zirconium bismuth nitride (Zr3BiN) in Cmcm | r²SCAN | magnetic moment 0.00 μB per atom
TeSO5 in P-1 | HSE | magnetic moment 0.00 μB per atom
KCuS in Pnma | HSE | magnetic moment 0.00 μB per atom
bismuth platinum selenide (BiPtSe) in P2_13 | r²SCAN+rVV10 | magnetic moment 0.00 μB per atom
BiTe in P-3m1 | r²SCAN+rVV10 | magnetic moment 0.00 μB per atom
RbNbS5 in P21/c | r²SCANh | magnetic moment 0.00 μB per atom
KBrO4 in I41/a | HSE | magnetic moment 0.00 μB per atom
TeBrO3F5 in P2_1/c | r²SCAN+rVV10 | magnetic moment 0.00 μB per atom